Crystal  Symmetry  experiment  Method  Bulk modulus [GPa]
hexagonal tantalum molybdenum carbide (TaMoC2)  No. 187  -  PBEsol  340
SbAuPdSn  P3m1  -  r2SCAN  100
rock-salt NaBr  Fm-3m  bulk modulus = 19.9 GPa (298 K)  PBE  19
LiPF6  R-3  -  PET-OMAD-S (machine-learned potential)  18
B2 NiGa  No. 221  -  MACE-MPA-0 (machine-learned potential)  154
orthorhombic intermetallic BaSrAl8  No. 65  -  PET-OMAD-S (machine-learned potential)  51
cubic intermetallic NiPt3Al4  No. 229  -  PBEsol  194
tetragonal intermetallic Ti2RuAl  No. 123  -  PET-OMAD-S (machine-learned potential)  147